| Crystal | Symmetry | System | Functional | Remark | Result |
|---|---|---|---|---|---|
| chromium tetraboride (CrB4) | Immm | +0.8% biaxial strain in the (001) plane | r²SCAN | - | calculated bandgap energy 0.0 eV |
| Mo2O3 | R-3c | - | HSEsol+SOC | - | density of states N(E) averaged over approximately E_F ± 0.4 eV 0.108 states/eV per atom |
| Cu4Ag4Ge | I4/mmm | - | HSE | - | formation energy from the elements 0.1 eV atom⁻¹ |
| InGaAl3Sb5 | Imm2 | - | HSE | - | aggregate compressional wave velocity V_P 4.443 km s⁻¹; polycrystalline shear wave velocity 2.546 km s⁻¹; θ_D^el 269.9 K |
| Ru2AgCu3 | Amm2 | at 3 GPa | GGA-PBEsol | - | min. optical phonon freq. at Γ (imag. as negative) 66.27 cm⁻¹ |
| In6PSb5 | C222 | +2.25% shear strain between [100] and [010] | GGA-PBEsol | - | min. optical phonon freq. at Γ (imag. as negative) 36.52 cm⁻¹ |
| Pt2ZrTiS4Se4 | C2/m | - | optB88-vdW | - | formation energy from the elements -0.9 eV atom⁻¹ |
| Si4C3Ge | Pmm2 | at 12 GPa | LAK | - | density of states N(E) averaged over approximately E_F ± 0.2 eV 0.087 states/eV per atom |
| NbPt2 | Fd-3m | on the lattice of NbCo2 | MACE-MPA-0 (machine-learned potential) | without LO-TO splitting | highest phonon wavenumber at q = 0 (without LO–TO splitting) 480 cm⁻¹ |
| Ba2HFBr2 | P-4m2 | - | GGA-PBEsol | - | elastic stiffness coefficient c13 30.52 GPa; elastic stiffness coefficient c33 49.56 GPa; elastic stiffness coefficient c44 19.14 GPa; ν_H 0.295; aggregate compressional wave velocity V_P 3.516 km s⁻¹; polycrystalline shear wave velocity 1.897 km s⁻¹ |
| Hf4ON | Cmmm | on the lattice of Hf4CN | LDA (VWN) | - | density of states N(E) averaged over approximately E_F ± 0.2 eV 0.415 states/eV per atom |
| Co2PdPt5 | I4/mmm | -1.2% uniaxial strain along [001] | MACE-MPA-0 (machine-learned potential) | - | uniaxial stress (tension positive) -2.080 GPa |
| layered antiperovskite Li7O2Br3 | - | - | HSE | - | calculated lowest direct bandgap 6.289 eV |
| Cu4Zn3Al | I4/mmm | - | HSE | - | volume per atom 13 Å³/atom |
| TiRu2Sb | P4/mmm | - | MS2 | - | density of states N(E) averaged over approximately E_F ± 0.2 eV 0.646 states/eV per atom; average v_F 3.129 10⁵ m/s |
| ordered ZrS0.25Se1.75 | P3m1 | - | rVV10 | - | min. optical phonon freq. at Γ (imag. as negative) 17.45 cm⁻¹ |
| BaPb2V6O18 | C2 | +1.5% shear strain between [001] and [010] | PET-OMAD-S+D3(BJ) (machine-learned potential) | - | strain energy E_s 0.219 meV per atom; stress in shear 0.325 GPa |
| Zr6Nb | R-3 | - | GGA-PBEsol | - | elastic stiffness coefficient c33 145.5 GPa; elastic stiffness coefficient c44 7.93 GPa; ν_H 0.434; aggregate compressional wave velocity V_P 4.064 km s⁻¹; polycrystalline shear wave velocity 1.391 km s⁻¹; θ_D^el 169.8 K |
| Ti6N | P-31m | - | HSE12s | - | volume per atom 15 Å³/atom |
| YScSn | P4/nmm | - | GGA-PBEsol | - | bulk resistivity at room temperature 69 μΩ-cm |
| W2TiSe4Te2 | P3m1 | - | rVV10 | - | density of states N(E) averaged over approximately E_F ± 0.2 eV 0.423 states/eV per atom |
| PdAu2Zn2 | R-3m | - | MS0 | - | volume per atom 15 Å³/atom |
| Rb2K3AgO2Te | Pmm2 | +3% biaxial strain in the (100) plane, other dimensions held | r²SCAN | without LO-TO splitting | highest phonon wavenumber at q = 0 (without LO–TO splitting) 504 cm⁻¹ |
| Zn2CdHgSe4 | I-42m | - | r²SCAN | - | CBM effective mass 0.08 m0 |
| MgHgSeTe | Cm | on the lattice of MnHgSeTe | GGA-PBEsol | - | average nearest-neighbor distance ⟨d_NN⟩ 2.620 Å; mean distance d_avg of the 4 nearest atoms from the Mg site 2.630 Å |
| CsCuSi2 | P42/mmc | - | GGA-PBEsol | - | CBM effective mass 0.23 m0 |
| Li3Y6Al2In | Immm | - | r²SCAN | - | volume per atom 25 Å³/atom |
| CsRbH4N2 | Pm | +3% biaxial strain in the (001) plane | MN15-L | - | calculated lowest direct bandgap 1.855 eV |
| Ta3Al5 | Pmmm | - | MACE-MPA-0 (machine-learned potential) | - | volume per atom 16 Å³/atom |
| LuSbI6 | C2 | - | rVV10 | - | volume per atom 41 Å³/atom |
| B8 barium oxide | - | -2% biaxial strain in the (11-20) plane | GGA-PBEsol | - | min. optical phonon freq. at Γ (imag. as negative) 85.43 cm⁻¹ |
| Al6NP2As3 | P3m1 | - | GGA-PBEsol | - | bulk elastic modulus 85 GPa |